Formula & System & Theory & Remark & Out-of-plane electric field in the film (negative if it opposes the polarization) [MV/cm] \\
\hline
parallel-plate capacitor of wurtzite-type GaN(0001) with both Cu(111) plates grounded & t$_{FE}$ = 8 cation layers, Cu (FCC) strained to match the FE, single domain, abrupt metal/FE interfaces & PBEsol on r2SCAN+rVV10 geometries & not checked against measurements & 0.4 \\
a shorted capacitor of tetragonal (P4mm) BaTiO3 (001) between Pt(001) electrodes & 13 cation planes thick, ending in BaO, fcc Pt strained to fit the film, abrupt single-domain model & PBEsol on r2SCAN+rVV10 geometries & not checked against measurements & 1.5 \\